{"compound": "ordered Zr0.5Ti0.5N", "space_group": "No. 123", "method": "DFT-PBE", "ab-plane ρ × λ [10⁻¹⁶ Ω m²]": 6.592, "ρλ product along [001] [10⁻¹⁶ Ω m²]": 6.356}